{"formula": "initially bare GaAs(110), after adsorbing 11.8 H per nm²", "case": "removal of one surface atom as GaH2(g), 1.35 nm² cell", "xc": "RPBE//r2SCAN+rVV10", "remark": "not checked against measurements; a rebuilt layer, which a real surface needn't reach; an upper bound", "removal energy (at the easiest site found, with any ligands taken from the surface) [eV]": 2.81}
{"formula": "(100) surface of Si0.5Ge0.5, reconstructed p(2×2) with buckled dimers and initially bare, after adsorbing 8.2 H per square nanometre", "case": "removal of one surface atom as SiH4(g), 1.23 nm² cell", "xc": "r2SCAN+rVV10", "remark": "not checked against measurements; a rebuilt layer, which a real surface needn't reach; an upper bound; one random arrangement of the alloy", "removal energy (at the easiest site found, with any ligands taken from the surface) [eV]": 4.00}
{"formula": "Si(111), with one OH on each top Si atom, after replacing 2.6 OH per nm² by F", "case": "removal of one surface atom as SiF2(g), 1.15 nm² cell", "xc": "r2SCAN+rVV10", "remark": "not checked against measurements; an upper bound", "removal energy (at the easiest site found, with any ligands taken from the surface) [eV]": 4.50}
{"formula": "reconstructed, initially bare β-Si3N4(0001) surface with 6.0 HF/nm² adsorbed", "case": "removal of one surface atom as NH3(g), 1.50 nm² cell", "xc": "HSE06//r2SCAN+rVV10", "remark": "not checked against measurements; a rebuilt layer, which a real surface needn't reach; an upper bound", "removal energy (at the easiest site found, with any ligands taken from the surface) [eV]": 5.73}
{"formula": "Ge(100)-(2×1), with one H on each dimer atom, after adsorbing 3.1 O per nm²", "case": "removal of one surface atom as Ge(g), 1.28 nm² cell", "xc": "rev-vdW-DF2//r2SCAN+rVV10", "remark": "not checked against measurements; a rebuilt layer, which a real surface needn't reach; an upper bound", "removal energy (at the easiest site found, with any ligands taken from the surface) [eV]": 4.25}
{"formula": "rhodium (100) surface, bare before adsorption, with 13.9 × 10¹⁴ N atoms/cm² adsorbed", "case": "removal of one surface atom as Rh(g), 1.15 nm² cell", "xc": "r2SCAN+rVV10", "remark": "not checked against measurements; a rebuilt layer, which a real surface needn't reach; an upper bound; r2SCAN+rVV10's magnetism here may be an artefact", "removal energy (at the easiest site found, with any ligands taken from the surface) [eV]": 7.06}
{"formula": "F-modified m-HfO2(001) with 7.6 nm⁻² bridge-bonded F, after 2:1 F-for-O substitution of 2.8 O nm⁻²", "case": "removal of one surface atom as HfF4(g), 1.05 nm² cell", "xc": "HSE06//r2SCAN+rVV10", "remark": "not checked against measurements; a rebuilt layer, which a real surface needn't reach; an upper bound; the starting surface has a lower form", "removal energy (at the easiest site found, with any ligands taken from the surface) [eV]": 3.68}
{"formula": "cubic TaN(100) + 7.8 O/nm² (adsorbed on the bare surface)", "case": "removal of one surface atom as TaO2(g), 0.77 nm² cell", "xc": "r2SCAN+rVV10", "remark": "not checked against measurements; a rebuilt layer, which a real surface needn't reach; an upper bound; r2SCAN+rVV10's magnetism here may be an artefact; the starting surface has a lower form", "removal energy (at the easiest site found, with any ligands taken from the surface) [eV]": 8.77}
{"formula": "initially clean InP(110) after adsorption of 0.7 O atoms per nm²", "case": "removal of one surface atom as PO(g), 1.47 nm² cell", "xc": "RPBE//r2SCAN+rVV10", "remark": "not checked against measurements; an upper bound; this coverage is unstable against its neighbours, or a lower structure was missed", "removal energy (at the easiest site found, with any ligands taken from the surface) [eV]": 2.57}
{"formula": "initially clean anatase TiO2(001) after adsorption of 3.1 HCl/nm²", "case": "removal of one surface atom as H2O(g), 1.28 nm² cell", "xc": "RPBE//r2SCAN+rVV10", "remark": "not checked against measurements; a rebuilt layer, which a real surface needn't reach; an upper bound; the starting surface has a lower form", "removal energy (at the easiest site found, with any ligands taken from the surface) [eV]": 0.51}
{"formula": "AlN(10-10) (one NH2 per top Al, one H per top N) after HF adsorption of 6.5 nm⁻²", "case": "removal of one surface atom as NH3(g), 0.93 nm² cell", "xc": "HSE06//r2SCAN+rVV10", "remark": "not checked against measurements; an upper bound", "removal energy (at the easiest site found, with any ligands taken from the surface) [eV]": 0.04}
{"formula": "initially bare amorphous InGaZnO4, after adsorbing 6.0 HBr per nm²", "case": "removal of one surface atom as H2O(g), 1.16 nm² cell", "xc": "rev-vdW-DF2//r2SCAN+rVV10", "remark": "not checked against measurements; a rebuilt layer, which a real surface needn't reach; an upper bound; one patch of a glass that a learned potential made", "removal energy (at the easiest site found, with any ligands taken from the surface) [eV]": 0.65}